Calculated properties

The (11-20) surface of CdHgZn3Te5 (R3m) (4.4 Å film) was studied in BEEF-vdW, where its conduction band minimum below the vacuum level equals 3.66 eV.
Within PBEsol, a (101) slab of Ba$_4$CaF$_{10}$ (I4/m, tetragonal) (10.2 Å thick layer) is found to have a conduction band minimum below the vacuum level of 1.24 eV.